Simulation summary

## KRaCuF6 (space group P312)
r2SCAN results
distance between the nearest copper and fluorine atoms: 1.90 Å
distance between the nearest potassium and fluorine atoms: 2.54 Å
distance between the nearest radium and fluorine atoms: 2.70 Å

## MnTa2Se2S4 (space group Cc)
r2SCAN+rVV10 results
distance between the nearest manganese and selenium atoms: 2.44 Å
distance between the nearest tantalum and sulfur atoms: 2.47 Å

## ZrCrAs2 (space group P-3m1)
r2SCAN results
distance between the nearest chromium and arsenic atoms: 2.57 Å
distance between the nearest zirconium and arsenic atoms: 2.75 Å

## NbRhIrCu (space group F-43m)
r2SCAN results
distance between the nearest niobium and iridium atoms: 2.65 Å
distance between the nearest rhodium and copper atoms: 2.65 Å

## MnAu2Zn (space group P4/mmm)
r2SCAN results
distance between the nearest gold and zinc atoms: 2.76 Å
distance between the nearest manganese and gold atoms: 2.76 Å

## LiUI6 (space group C2)
r2SCAN+rVV10 results
distance between the nearest lithium and iodine atoms: 2.85 Å
distance between the nearest uranium and iodine atoms: 2.90 Å

## YZnSn2 (space group P4/nmm)
r2SCAN results
distance between the nearest zinc and tin atoms: 2.79 Å
nearest-neighbour spacing d(Sn–Sn): 3.06 Å
distance between the nearest yttrium and tin atoms: 3.15 Å

## C10H18CdN4O8 (space group C2/m)
r2SCAN+rVV10 results
distance between the nearest nitrogen and cadmium atoms: 2.31 Å

## BaFeIrP2 (space group I-4m2)
r2SCAN results
distance between the nearest iron and phosphorus atoms: 2.31 Å
distance between the nearest iridium and phosphorus atoms: 2.31 Å
distance between the nearest barium and phosphorus atoms: 3.40 Å

## MgTiCoIr (space group F-43m)
r2SCAN results
distance between the nearest magnesium and iridium atoms: 2.63 Å
distance between the nearest titanium and cobalt atoms: 2.63 Å

## Sr4Ga2O7 (space group P21/c)
r2SCAN results
distance between the nearest gallium and oxygen atoms: 1.80 Å
distance between the nearest strontium and oxygen atoms: 2.44 Å

## Pd5CuSb (space group P4/mmm)
r2SCAN results
distance between the nearest palladium and antimony atoms: 2.64 Å
distance between the nearest palladium and copper atoms: 2.73 Å
nearest-neighbour spacing d(Pd–Pd): 2.73 Å